HSE06 predicts that four-coordinate vacancy next to Sc in HfO2 (Δμ(O) = −4.1 eV) has a first-electron lattice relaxation energy E_rel of 1.26 eV and an optical trap energy of the first electron of 3.35 eV.